Q: What does transition-state theory on CCSD(T)//PBE0-D3(BJ) give for the gas-phase reaction Hf(NHMe)4 → HfH(NHMe)3 + HN=CH2 (remark: not checked against measurements; the saddle lies below the separated products)?
A: The common logarithm of the unimolecular rate coefficient in the high-pressure limit (s⁻¹), 200 °C is -6.8, the common logarithm of the unimolecular rate coefficient in the high-pressure limit (s⁻¹), 300 °C is -3.4 and the common logarithm of the unimolecular rate coefficient in the high-pressure limit (s⁻¹), 400 °C is -1.0.